Simulation summary

4H-SiC, platinum in an interstitial position (Ptᵢ), in its lowest form at each charge / DD-r²SCAN (remark: not checked against measurements) / lowest principal value of the elastic dipole (positive if it expands the crystal) (charge +2, Fermi level at the valence band top) 22.3 eV / middle principal value of the elastic dipole (positive if it expands the crystal) (charge +2, Fermi level at the valence band top) 34.7 eV / highest principal value of the elastic dipole (positive if it expands the crystal) (charge +2, Fermi level at the valence band top) 36.0 eV